## N vacancy near the interface of a SiO2 layer on the polar faces of Al0.25Ga0.75N, 0.7 Å into the Al0.25Ga0.75N from interface 2, the N face, (000-1), of Al0.25Ga0.75N against SiO2, at a site bonded to 1 Al + 2 Ga + 1 Si
HISS results
remark: one site in one model; the defect moves or rebonds away from this site; includes a wider rearrangement of the stack; the same calculation in HSE06 missed its lab check
E_t − E_v (+3/+1), Al0.25Ga0.75N: 1.69 eV

## Cl diffusion along the Σ19 (331)[1-10] symmetric tilt grain boundary in fcc Cu
RPBE results
remark: the same calculation in r2SCAN missed its lab check
activation energy for diffusion along [1-10] (including any defect formation energy): 0.81 eV
activation energy for diffusion along [11-6] (including any defect formation energy): 0.95 eV
activation energy difference relative to bulk diffusion, along the easiest direction: -0.43 eV
activation energy in the easiest direction minus the bulk value, plus the segregation energy: -1.31 eV

## amorphous indium gallium zinc oxide with an atomic ratio of In:Ga:Zn = 2:3:1, O atom (bonded to 2 In and 2 Ga; 2.45 Å from the defect) at an O vacancy holding one H (charge -1; as H on metal; the missing O was bonded to 2 In and 2 Ga; nearest metals Ga at 1.8 Å, In at 2.4 Å, Ga at 2.5 Å, In at 3.1 Å and In at 3.3 Å)
HSE06 on r2SCAN geometries results
remark: such values missed their lab check; a learned potential made the glass; it may ionize in a larger cell; metals trap two of the electrons, and in HSE06 such forms are almost never as stable as charge +1
¹⁷O quadrupolar coupling constant C_Q: 4.11 MHz

## diamond(111), with one H on each top C atom, etch step (*C)2CH2 → the surface without it + CH2(g) (CH2 leaving; once the site has reacted with 1 H2), 0.88 nm² cell
RPBE//r2SCAN+rVV10 results
remark: r2SCAN+rVV10 missed its lab check on desorption
reaction energy to separated products: 3.14 eV

## the reaction CH2CHCH2* → CH2CHCH* + H* on Al/Rh-terminated RhAl(110) precovered with 5.9 AlCl per nm², 1.01 nm² cell
rev-vdW-DF2 results
remark: this method missed its lab check on clean surfaces' barriers; an adsorbed state may be short-lived; a lower path, on which other bonds change too, may exist; only an estimate, as no saddle converged
activation energy from the adsorbed reactant: 1.56 eV
reverse barrier referenced to the products adsorbed separately: 0.56 eV

## zinc blende GaP, Mg-Zn pair (Mg_Ga–Zn_Ga), charge -1, spin 1/2, about Cs symmetry, nucleus: P with 3 Ga at 2.34 to 2.36 Å and 1 Zn at 2.40 Å, 3.68 Å from the atom with the most spin
r2SCAN on HSE06 geometries results
remark: probably depends on the cell's size
Voronoi spin population of the atom: 0.120 electrons

## a-InGaZnO4 with 6.9 surface OH sites per nm², band of the rock of CH3 bonded to N (mixed with the umbrella of CH3 bonded to Si; the highest in wavenumber of 4 such; one mode per cell) at the reacting site before the step O-H* + O-SiMe2(NMe2)* → (O)2SiMe2* + HNMe2 (earlier: SiMe2(NMe2)2 binds at O-H and loses NMe2 as HNMe2), 1.2 nm² surface cell
GGA-PBEsol results
remark: not checked against measurements; one small patch, and a learned potential made the glass
absolute IR intensity A per cell (E-field perpendicular to the surface): 0.1 km/mol

## Ti (space group No. 194), [1-100]-oriented open step edge on the (0001) face, stepped (11-27) face without reconstruction, monolayer steps, 5.1 Å terrace width, two alternating step edges averaged
r2SCAN+rVV10 on rescaled PBEsol geometries results
remark: such dipoles came out smaller than the few measured ones
step-induced dipole moment μ per edge repeat (μ > 0 lowers the work function): 0.747 D

## the gas-phase ligand exchange WBr5 + BCl3 → WBr4Cl + BBrCl2
ωB97M-V//ωB97X-D3(BJ) results
remark: not checked against measurements; strong spin-orbit coupling is left out
enthalpy of TS 1 of 2 at 298 K relative to the separated reactants, doublet surface: 5.7 kJ/mol

## gaseous MnCp(CO)(NCMe), name: (acetonitrile)(carbonyl)(cyclopentadienyl)manganese
binary-encounter-Bethe (BEB) theory on G0W0 levels//ωB97X-D3(BJ) results
remark: not checked against measurements; a ground state's spin is unsure
total electron-impact ionization cross section Q_ion(50 eV): 26.0 Å²
total electron-impact ionization cross section Q_ion(70 eV): 27.8 Å²
total electron-impact ionization cross section Q_ion(100 eV): 27.4 Å²
total electron-impact ionization cross section Q_ion(200 eV): 22.5 Å²
total electron-impact ionization cross section Q_ion(500 eV): 13.6 Å²
total electron-impact ionization cross section Q_ion(1000 eV): 8.37 Å²

## Co (space group No. 225), Cu solute atom at the (111) surface, hcp-site copper adatoms on the 11.3 Å wide terraces of non-reconstructed vicinal (332), spaced 7.3 Å apart parallel to the close-packed B step with triangular microfacets
GGA-PBEsol results
μ(Cu): 0.1 Bohr magnetons

## O vacancy with added H and F near the a-HfO2/a-SiO2 interface, 0.3 Å into the a-HfO2 from interface 1
HISS results
remark: one site in one model; the same calculation in HSE06 missed its lab check
(+2/0) charge transition level above the VBM of amorphous HfO2: 3.50 eV

## rearranged form of fluorinated α-Al2O3(1-102), with terminal F and bridging F, after replacing 3.3 O per nm² by 2 F each, removal of one surface atom as AlF3(g), 1.22 nm² supercell
RPBE//r2SCAN+rVV10 results
remark: not checked against measurements; a rebuilt layer, which a real surface needn't reach; an upper bound
minimum removal energy over the sites sampled, any ligands coming from the surface: 2.12 eV

## polar orthorhombic HfO2 (space group No. 29), Ta replacing Hf, charge -1, spin 1, about C1 symmetry, nucleus: O with 3 Hf at 2.11 to 2.22 Å and 1 Ta at 2.19 Å, 2.19 Å from the atom with the most spin
PBEsol on HSE06 geometries results
remark: the electron may be partly the host's own
isotropic part of the ¹⁷O hyperfine tensor: 0.86 MHz
¹⁷O anisotropic HFCC A_aniso (A∥ = A_iso + 2A_aniso): 1.99 MHz
¹⁷O quadrupolar coupling constant C_Q: -1.72 MHz
Voronoi spin population of the atom: 0.074 electrons

## HfO2/GaN(0001) interface with a nearby nitrogen vacancy, 1.5 Å deep in GaN from interface 1, the Ga-polar (0001) face of GaN in contact with HfO2, 4-fold Ga coordinated
HISS results
remark: one site in one model; a metastable level in HSE06; the same calculation in HSE06 missed its lab check
E_t − E_v (0/-1), GaN: 3.17 eV

## non-crystalline Ga-Zn oxide of metal composition Ga:Zn = 1:5, O atom (bonded to 4 Zn; 2.49 Å from the defect) at an O vacancy holding one H (charge -1; as H on metal; the missing O was bonded to 1 Ga and 2 Zn; nearest metals Ga at 1.5 Å, Zn at 1.5 Å, Zn at 1.9 Å, Zn at 3.1 Å and Zn at 3.2 Å)
HSE06 on r2SCAN geometries results
remark: such values missed their lab check; a learned potential made the glass; it may ionize in a larger cell; metals trap two of the electrons, and in HSE06 such forms are almost never as stable as charge +1
¹⁷O quadrupolar coupling constant C_Q: 2.22 MHz